Simulation summary

Formula, Space group, System, expt., Theory, Remark, Result
Y4LaSb5, I4/m, -, -, r²SCAN, -, volume 31.0 Å³/atom
IrCuZnGa, I-4m2, -, -, PET-OMat-S (machine-learned potential), -, bulk modulus 163 GPa
Fe3Se4, Fd-3m, -, -, r²SCAN, not the ground state, bulk modulus 70 GPa
α-Bi, -, (10-10) in-plane biaxial strain of +2%, -, GGA-PBEsol, -, "density of states within about 0.2 eV of the Fermi level 0.112 states/eV per atom; energy relative to the unstrained cell 4.653 meV/atom; mean in-plane stress, positive in tension 1.109 GPa"
K2PdF3Br, Amm2, -, -, PBEsol+DMFT, -, largest lasting moment of a d shell in the paramagnet 0.019 μB; largest instantaneous moment of a d shell 0.782 μB
NaNiF3, Pm-3m, -, "NaNiF3 (orthorhombic, Pnma): ordered moment = 2 μB (for Ni, 4.2 K)", GGA-PBEsol, -, largest spin moment on one atom 1.518 μB
NpNi2Si2, I4/mmm, +1.5% biaxial strain in the (110) plane, -, HSE, -, magnetic moment 0.02 μB/atom
AgYTe2, I-42d, -, -, GGA-PBEsol, -, volume 35.6 Å³/atom
AlGaTe3, Pmm2, -, -, r²SCAN, -, computed band gap 0.61 eV
Zr2C3, Cmcm, with the lattice vectors of Zr2B3, -, optB86b-vdW, -, computed band gap 0.00 eV
ZrTiO4, Pmmm, under uniaxial strain of +2.4% in the [010] direction, -, SevenNet-l3i5 (machine-learned potential), -, "energy relative to the unstrained cell 7.420 meV/atom; uniaxial stress, positive in tension 8.031 GPa"
FeRhPt4, Amm2, -, -, GGA-PBEsol, -, reflectance at 589 nm 70.64 %; refractive index at 589 nm 2.637; extinction coefficient at 589 nm 4.764; refractive index at 193 nm 1.143; extinction coefficient at 193 nm 1.576